Simulation summary

Within DD-r2SCAN, the Va_N–Ge_Si center in beta-trisilicon tetranitride (N site with Si coordination number 3 and average bond distance 1.73 Å, supercell moment 0 μB for charge +3, 1 μB for charge +2) (remark: one charge is never the lowest (negative U); such values missed their lab check) is found to have a vertical PL energy, conduction band electron captured by the defect at q = +3 of 3.61 eV and a vertical absorption energy for exciting a valence band electron to the defect at charge +3 of 3.34 eV.
The Va_O–As_Si center in alpha-quartz silicon(IV) oxide (N↑ − N↓ equivalent to 0 μB at q = +1 and 1 μB at q = 0, higher-lying local minimum at q = +1) was studied in r2SCAN (remark: such energies were too low in their lab check), where its vertical PL energy, conduction band electron captured by the defect at q = +1 equals 1.18 eV, its vertical excitation energy from the defect level to the CBM, initial charge state 0 equals 4.78 eV, its vertical transition energy for radiative hole capture, initial charge state 0 equals 1.83 eV and its vertical absorption energy for exciting a valence band electron to the defect at charge +1 equals 5.42 eV.